* bixbyite In2O3, substitutional Pd on the In site (PdIn), In position of site symmetry S6, defect charge +1, defect density 1E20/cm³, electron-phonon scattering not included: PBEsol (partly with r2SCAN force constants) + T-matrix and Boltzmann transport (remark: the same calculation in r2SCAN missed its lab check on dopants that give free carriers; the defect's scattering is probably a little low) phonon thermal conductivity at 200 K 20.2 W/m-K, phonon thermal conductivity at 400 K 8.86 W/m-K, phonon thermal conductivity at 600 K 5.93 W/m-K
* 180° ferroelectric domain wall lying in the (21-30) plane of wurtzite AlN, IDB* wall with one kink per 2.5 unit cells, moving by kink propagation, +2% biaxial strain in the basal plane: HSE06 on r2SCAN+rVV10 geometries (remark: not checked against measurements) domain wall energy 255.2 mJ/m², barrier to domain-wall propagation by one step, whole wall moving together 160.2 mJ/m²